Computed values

| compound | space group | case | functional | result |
|---|---|---|---|---|
| TmCu2Ge2 | I4/mmm | wavelength: 710, thickness: 10 | r2SCAN meta-GGA | least plasma energy over polarisations 4.27 eV; ratio of the second-greatest to the greatest of the three principal plasma energies 1; reflectance at 710 nm 58 %; plasmonic quality −ε1/ε2 at 710 nm 0.23; lightness L* 75; redness a* 4 |
| PtTi3C2 | P63/mmc, No. 194 | (10-12) face | r2SCAN meta-GGA | work function 3.59 eV |
| cubic AlKO2 | - | - | r2SCAN meta-GGA | shear modulus 41 GPa; Young's modulus 108 GPa |
| MgAl2SiN4 | I-42m | - | r2SCAN meta-GGA | density 3.21 g/cm³; energy above competing phases 43 meV/atom; cohesive energy 5.55 eV/atom |
| Cr2Nb2C3 | Cmcm, No. 63 | (130) face | r2SCAN meta-GGA | work function 3.99 eV |
| Ga2Ta | Cmcm, No. 63 | - | Eliashberg theory (on r2SCAN's linear response, with PBEsol's spin-orbit correction) | product of λ and the phonons' mean square energy in r2SCAN, with any correction for spin-orbit coupling 108 meV²; logarithmic mean energy of the phonons that couple in r2SCAN, with any correction for spin-orbit coupling 14.5 meV |
| ordered Zr0.5Ti0.5Zn | P4/mmm, No. 123 | - | r2SCAN meta-GGA | width of the hyperbolic range of photon energy 0.00 eV; chroma C* 3; lightness L* 78; redness a* 3; yellowness b* 2; least plasma energy over polarisations 1.71 eV |
| BiCuPtS3 | P212121 | - | r2SCAN+rVV10 | net moment 0.00 μB/atom |
| CdHo2Te4 | Fd-3m, No. 227 | - | r2SCAN meta-GGA | bulk modulus 45 GPa |
| SnIrSrH2 | P63/mmc, No. 194 | - | r2SCAN meta-GGA | net moment 0.00 μB/atom |
| BaBe2B2O6 | Fddd, No. 70 | - | HSE06 hybrid DFT | calculated band gap 7.37 eV |
| In2MnF6 | Imma, No. 74 | - | HSE06+D3 | volume 18.1 Å³/atom |